Computed values

- RuMgSb [No. 62]: DFT-r2SCAN reflectivity at 450 nm 50 %, reflectivity at 550 nm 47 %, reflectivity at 633 nm 45 %, reflectivity at 650 nm 45 %
- InZnBa3 [No. 63]: r2SCAN+rVV10 reflectivity at 450 nm 59 %, reflectivity at 550 nm 61 %, reflectivity at 633 nm 59 %, reflectivity at 650 nm 61 %
- TaNb2Mn [I4/mmm]: DFT-r2SCAN reflectivity at 450 nm 57 %, reflectivity at 550 nm 58 %, reflectivity at 633 nm 58 %, reflectivity at 650 nm 59 %
- La6PtSe2S3 [C2/m]: r2SCAN+rVV10 reflectivity at 450 nm 17 %, reflectivity at 550 nm 14 %, reflectivity at 633 nm 40 %, reflectivity at 650 nm 44 %